First-principles data

OsAl15C8 (P3m1) | DFT (r2SCAN) | density 3.67 g/cm³ | energy above competing phases 342 meV/atom | cohesive energy 5.04 eV/atom | states at Fermi level 0.20 per eV per atom